First-principles data

We ran HSE06 ΔSCF on a Si atom (bonded to 1 O at 1.66 Å and 3 Si at 2.28 to 2.54 Å; 1.3 Å from the defect's centre; 0.9 Å into the Si from the interface) at an O vacancy (charge 0; 0.4 Å into the Si from the interface) in a stack of SiO2 on Si(001) under 1.5% biaxial compression (remark: atoms' shifts narrowly missed their lab check; one small model of the interface; the frozen core made Si's shifts 12% too large in test molecules) and found that its core-level Si 2p binding-energy shift (relative to the mean line inside the Si without the defect) is 0.87 eV. When a Ge dopant on a Sn site in rutile tin dioxide in No. 136 (uncharged) is calculated with PBEsol, the distance from Ge to O (the 4 nearest O) is 1.95 Å, the stretching force constant between Ge and O (the 4 nearest O) is 4.1 eV/Å², the distance from Ge to O (the 5th to 6th nearest O) is 1.96 Å and the stretching force constant between Ge and O (the 5th to 6th nearest O) is 3.3 eV/Å². We ran r²SCAN on nitrogen substituting for oxygen together with added hydrogen near the amorphous HfO2/amorphous InGaZn4O7 interface (distance from interface 1 into the amorphous InGaZn4O7: 2.7 Å) (remark: one site in one model; the glass itself may hold the carrier; the passivant doesn't stay bonded at the defect; includes a wider rearrangement of the stack; the same calculation in HSE06 missed its lab check) and found that its transition level above valence band of amorphous InGaZn4O7 (+4/0) is 0.66 eV. When dissociative electron ionisation of an isolated TaHF2 molecule into TaF2⁺, atomic hydrogen and 2 outgoing electrons is calculated with r2SCAN-D4//ωB97X-D3(BJ) (remark: not checked against measurements; a ground state's spin is unsure), the thermochemical threshold energy at 0 K is 11.16 eV. We ran scalar-relativistic r2SCAN on the Si–Hg pair (neutral atoms, isolated) (lowest electronic state found, interaction energy divided by the bare nuclear Coulomb repulsion) (remark: not checked against measurements) and found that its screening function (2 Å apart) is 6.73e-05, its screening function (2.2 Å apart) is -6.5e-05 and its screening function (2.4 Å apart) is -0.000115. When Ir/Ir(111), single adatom at a B-type step with alternating Ir and Bi edge atoms is calculated with RPBE (remark: the same calculation in r2SCAN+rVV10 missed its lab check on metal adatoms; the adatom is metastable, as it's lower once it enters or rearranges the surface; the added element's arrangement is assumed), the adsorption energy at the step's foot, from the free atom (negative if bound) is -5.298 eV. We ran PBEsol on r2SCAN geometries on an extra Mo atom in amorphous SiO2 (mean over cells' lowest sites) (remark: not checked against measurements; a learned potential made the glass) and found that its transition level above valence band (+3/+2) is 0.20 eV. We ran ωB97M-V/SMD//B3LYP-D4 on the second intermediate in the aqueous cleavage of the Ge-O bond of GeF3-OSiH3 (a cluster model of SiGe's oxide) by HCl (3 further explicit waters, etchant at 1 mol/L, its parts already together, associative path; at this point: adduct) and found that its Ge-O Wiberg bond order (bond to the leaving group) is 0.53, its intrinsic atomic orbital charge on the central Ge is 1.68 e, its intrinsic atomic orbital charge on the leaving O is -0.93 e and its Ge-Cl Wiberg bond order (new bond) is 0.71. When tricarbonyl(trimethylenemethane)ruthenium adsorbed on a full inhibitor layer of thiophene (bound by thiophene → C4H4S*; 2.5 per nm²) on Ru(0001) (clean surface) (surface cell area 1.57 nm², p = 10 Pa) is calculated with transition-state theory on r2SCAN+rVV10 (remark: not checked against measurements; with estimated vibrations), the log10 of the equilibrium fractional coverage by the intact molecule, ignoring reactions (250 °C) is -6.2. When the gas-phase reaction Ni(CO)3(py) → Ni(CO)2(py) + CO (py: pyridine) is calculated with ωB97M-V//PBE0-D3(BJ) (remark: this method missed its lab check; unsure, as CCSD(T) disagrees), the bond dissociation enthalpy at 298 K is 90.1 kJ/mol, the Gibbs energy of reaction at 298 K and 1 bar is 49 kJ/mol, the Gibbs energy of reaction at 500 K and 1 bar is 21 kJ/mol and the Gibbs energy of reaction at 700 K and 1 bar is -8 kJ/mol. We ran r²SCAN on Si interstitial migration in cubic diamond (carbon) (path: the lowest for long-range travel, charge 0) (remark: a change of spin could lower the barrier) and found that its migration barrier is 6.62 eV. When an O atom (bonded to 2 Ga and 1 Zn; 3.36 Å from the defect) at interstitial H (charge +1; as a hydroxyl; nearest metals Zn at 2.2 Å, Zn at 2.4 Å, Ga at 2.4 Å, Zn at 2.5 Å and Zn at 2.5 Å) in amorphous In-Ga-Zn-O (In:Ga:Zn = 1:3:2) is calculated with LAK on r2SCAN geometries (remark: such values missed their lab check; a learned potential made the glass), the quadrupole coupling C_Q of ¹⁷O is 4.19 MHz. When the etch step HBr(g) → Br (on 1 Hf) + H (on 1 O) (HBr splitting its H-Br bond, starting over Hf and O) on clean m-HfO2(-111) (1.31 nm² slab cell) is calculated with HSE06-D3(BJ)//r2SCAN+rVV10 (remark: not checked against measurements), the reaction energy (from the separated reactants to the product) is -2.35 eV. We ran ωB97M-V/SMD//B3LYP-D4 on the second transition state in the aqueous oxidation of the Si-Ge bond of Si(OSiH3)2(GeH3)-GeH3 (a cluster model of SiGe under its native oxide) by H2O2 (3 further explicit waters, etchant at 1 mol/L, multistep oxidation; at this point: Ge-O forms, Si-Ge breaks, O-O breaks and 2 H transfers) and found that its Si-Ge Wiberg bond order (bond to the leaving group) is 0.64, its intrinsic atomic orbital charge on the central Si is 1.26 e and its intrinsic atomic orbital charge on the leaving Ge is 0.07 e. When the gas-phase oxidative addition IrCp(CO) + SiH2Cl2 → Ir(SiH2Cl)CpCl(CO) is calculated with r2SCAN-D4//ωB97X-D3(BJ) (remark: the same calculation in ωB97M-V missed its lab check on transition metals' reaction enthalpies; strong spin-orbit coupling is left out), the reaction enthalpy at 298 K is -206.5 kJ/mol. We ran r2SCAN + T-matrix on an Er substitutional in diamond cubic silicon in No. 227 (q = +1, Er displaced from the lattice site after relaxation) (remark: not checked against measurements; rough, as its electronic state depends on the k-points; sensitive to a small gap between the defect's levels) and found that its resonant phonon-scattering frequency is 1.3 THz. When an Sr_Hf–V_O pair at the 180° domain wall lying in the (010) plane of the polar o-phase (Pca2₁) of Hf0.5Zr0.5O2 (tetragonal pattern: kept, polar layers: in register, cation order: alternating planes along c, defect charge: 0, positions in nonpolar parent cell: (0, 0, 0) and (0.25, -0.25, 0.25), O site coordination: 3, wall area per defect: 53 Å², wall motion path: O stays in its cation tetrahedron) is calculated with PBEsol on r2SCAN+rVV10 geometries (remark: not checked against measurements; the defect partly reverses its neighbours; the defect changes its form as the wall passes; a layer can be half reversed, so the wall's places are only nominal; the wall slides freely from some places; a lower form on the path isn't counted; a well on the path isn't counted; an upper bound), the highest overall climb for the wall to pass the defect (easier direction) is 0.602 eV and the highest overall climb for the wall to pass the defect (harder direction) is 1.583 eV. We ran PW6B95-D3(BJ)//ωB97X-D3(BJ) on the reaction of Ga(C2H5)3 with HI to form Ga(C2H5)2I and C2H6 in the gas phase (remark: the same calculation in ωB97M-V missed its lab check on activation energies) and found that its activation enthalpy at 298 K (from separated reactants, singlet path) is 0.7 kJ/mol. We ran PBEsol on the perovskite modification of SrHfO3 ((110)-oriented film under 0% biaxial strain, space group P-1, pseudocubic axes with a ≤ b, single domain, 0 K, constant strain) (remark: not checked against measurements) and found that its mean static permittivity is 30.2, its static permittivity normal to the film is 30.7, its static permittivity along a is 31.8, its static permittivity along b is 29.6 and its static permittivity along c is 29.2. We ran ωB97M-V/C-PCM//B3LYP-D4 on the aqueous cleavage of the Si-N bond of Si(OH)3-NHSiH3 (a cluster model of silicon nitride) by OH⁻ with N(CH3)4⁺ (3 further explicit waters, etchant at 1 mol/L, its parts already together, associative path) (remark: this method missed its lab check; ωB97M-V's Si-N barriers are far below those from measured etch rates) and found that its Gibbs energy barrier at 25 °C (largest rise from the reactants or any minimum reached first) is 66.4 kJ/mol and its log10 of the Eyring rate per bond in s⁻¹ (25 °C, 1 mol/L of preassociated etchant) is 1.2. We ran r2SCAN+rVV10 on polar orthorhombic (Pca21) HfO2 with W on 6.25% of the cation sites and compensating vacancies on 3.12% of the cation sites (stress-free, one quasi-random Hf29W2O64 cell, single domain, axis 1 the long one and 3 along the polarization as counted from fluorite) (remark: not checked against measurements) and found that its piezoelectric constant e33 is -1.59 C/m², its piezoelectric constant e31 is -2.19 C/m², its piezoelectric constant e32 is -1.62 C/m², its piezoelectric constant e15 is -0.31 C/m² and its piezoelectric constant e24 is 0.51 C/m². When Al(CH3)2F on Mo(321) is calculated with rev-vdW-DF2 (remark: this method missed its lab check), the adsorption energy (negative if bound) is -2.39 eV and the formation energy (against Al(s), CH4(g), HF(g) and H2(g)) is -2.48 eV. We ran r2SCAN+rVV10 on polar orthorhombic (Pca21) Hf0.5Zr0.5O2 with Ge on 6.25% of the cation sites ((111) film, +1% biaxial strain, Hf15Zr15Ge2O64 SQS cell, homogeneous polarization switching with polar and spacer layers interchanged) (remark: this method missed its lab check; another path to the same state is lower; real films switch at far lower fields) and found that its intrinsic coercive field from the path's steepest slope (forward) is 9.4 MV/cm and its intrinsic coercive field from the path's steepest slope (backward) is 9.8 MV/cm. When an In atom (with a share of the trapped electrons; neighbours O at 2.07, 2.09, 2.09 and 2.31 Å; nearest metal Ga at 2.79 Å; 1.86 Å from the defect) at an O vacancy (charge 0; the missing O was bonded to 3 In and 1 Ga; nearest metals Ga at 1.6 Å, In at 1.9 Å, In at 2.4 Å, In at 2.5 Å and In at 3.7 Å) in amorphous In-Ga oxide (In:Ga = 3:1) is calculated with HSE06 on r2SCAN geometries (remark: such values missed their lab check, which had only other elements; a learned potential made the glass), the quadrupole coupling C_Q of ¹¹⁵In is 193 MHz and the field-gradient asymmetry η is 0.24.